DFT results

- polar orthorhombic (Pca21) ZrO2 with Ca on 3.12% of the cation sites and compensating vacancies on 1.56% of the O sites, (111) film at +3% biaxial strain, one quasi-random Zr31CaO63 cell, single domain, axis 1 the long one and 3 along the polarization as counted from fluorite: DFT-PBEsol (remark: not checked against measurements) piezoelectric constant e33 -1.28 C/m², piezoelectric constant e31 -2.38 C/m², piezoelectric constant e32 -2.31 C/m², piezoelectric constant e15 -0.28 C/m², piezoelectric constant e24 1.06 C/m²
- polar orthorhombic (Pca21) Hf0.5Zr0.5O2 with Sr on 3.12% of the cation sites and compensating vacancies on 1.56% of the O sites, (001) film at 0% biaxial strain, one quasi-random Zr16Hf15SrO63 cell, single domain, axis 1 the long one and 3 along the polarization as counted from fluorite: DFT-PBEsol (remark: not checked against measurements) piezoelectric constant e33 -1.39 C/m², piezoelectric constant e31 -1.37 C/m², piezoelectric constant e32 -1.63 C/m², piezoelectric constant e15 -0.23 C/m², piezoelectric constant e24 0.65 C/m²
- wurtzite Zn0.67Mg0.33O with Al on 8.33% of the cation sites and compensating vacancies on 4.17% of the cation sites, stress-free, one quasi-random Zn26Mg16Al4O48 cell, single domain: DFT-r2SCAN (remark: not checked against measurements) piezoelectric constant e33 1.64 C/m², piezoelectric constant e31 -0.60 C/m², piezoelectric constant e15 -0.44 C/m², piezoelectric constant e31,f of a clamped film -1.63 C/m²
- Ta,N-codoped polar orthorhombic ZrO2 (Pca2₁) with Ta on 3.12% of cation sites and N on 1.56% of anion sites, stress-free, one quasi-random Zr31TaO63N cell, single domain, axis 1 the long one and 3 along the polarization as counted from fluorite: r2SCAN+rVV10 (remark: not checked against measurements) piezoelectric constant e33 -1.62 C/m², piezoelectric constant e31 -1.81 C/m², piezoelectric constant e32 -1.95 C/m², piezoelectric constant e15 -0.29 C/m², piezoelectric constant e24 0.75 C/m²
- Ga-Lu co-doped wurtzite AlN with 12.5% Ga and 12.5% Lu on the cation sites, stress-free, one quasi-random Al36Ga6Lu6N48 cell, single domain: DFT (LDA) (remark: not checked against measurements) piezoelectric constant e33 1.71 C/m², piezoelectric constant e31 -0.66 C/m², piezoelectric constant e15 -0.36 C/m², piezoelectric constant e31,f of a clamped film -1.36 C/m²
- Zn-Zr co-doped wurtzite AlN with 8.33% Zn and 8.33% Zr on the cation sites, (0001) film at +1% biaxial strain, one quasi-random Al40Zn4Zr4N48 cell, single domain: DFT-PBEsol (remark: not checked against measurements) piezoelectric constant e33 2.10 C/m², piezoelectric constant e31 -0.64 C/m², piezoelectric constant e15 -0.28 C/m², piezoelectric constant e31,f of a clamped film -1.52 C/m²
- Mg-Ta co-doped wurtzite AlN with 16.7% Mg and 8.33% Ta on the cation sites, (0001) film at 0% biaxial strain, one quasi-random Al36Mg8Ta4N48 cell, single domain: DFT-PBEsol (remark: not checked against measurements) piezoelectric constant e33 1.90 C/m², piezoelectric constant e31 -0.60 C/m², piezoelectric constant e15 -0.30 C/m², piezoelectric constant e31,f of a clamped film -1.41 C/m²
- polar orthorhombic (Pca21) ZrO2 with Sr on 3.12% of the cation sites and compensating vacancies on 1.56% of the O sites, stress-free, one quasi-random Zr31SrO63 cell, single domain, axis 1 the long one and 3 along the polarization as counted from fluorite: DFT-PBEsol (remark: not checked against measurements) piezoelectric constant e33 -1.49 C/m², piezoelectric constant e31 -1.38 C/m², piezoelectric constant e32 -1.85 C/m², piezoelectric constant e15 -0.24 C/m², piezoelectric constant e24 0.70 C/m²